Computed values

Q: What does DFT-HSE06 give for inverse perovskite Ba3PbO (space group Pm-3m) (r2SCAN structure) (remark: without dispersion, so weakly bound layers or chains may lie too far apart; its Fermi surface is small, so slight doping could change this greatly; it has a gap, or nearly one, in some functional, so may be no metal)?
A: The average Fermi velocity is 5.71 ×10⁵ m/s.

Q: What does DFT-PBEsol give for L12 PdCu₃ (structure optimized with r2SCAN)?
A: The average Fermi velocity is 7.91 ×10⁵ m/s.